First-principles data

Crystal & Symmetry & System & Functional & Energy relative to the unstrained cell [meV/atom] & Uniaxial stress, positive in tension [GPa] \\
\hline
In2Sc3N5 & C2/m, #12 & uniaxial strain ε = -0.5% along [001] & MACE-MPA-0 (machine-learned potential) & 0.261 & -1.395 \\